At the SevenNet-l3i5 (machine-learned potential) level, Ba₄PbO₅ (space group I4, No. 79) shows an energy of formation of -2.2 eV/atom.